Ge4Si7C (P3m1), +1.5% biaxial strain in the (0001) plane | PBEsol | elastic strain energy: 5.169 meV/atom | average of the two in-plane principal stresses (tension taken as positive): 2.858 GPa
Al₄Cu₅Ru (P3m1) | PBEsol+DMFT | largest paramagnetic-state d-shell local moment at long times: 0.410 Bohr magnetons | maximum short-time (τ = 0) d-shell moment: 1.561 Bohr magnetons | quasiparticle mass enhancement 1/Z: 1.224
MnScCsI₆ (P312), -1.5% biaxial strain in the (0001) plane | WC | maximum local spin moment: 4.377 Bohr magnetons
ordered Mg₀.₁₂₅Cd₀.₈₇₅S₀.₅Se₀.₅ (P3m1) | PBEsol | conduction-band effective mass: 0.10 m₀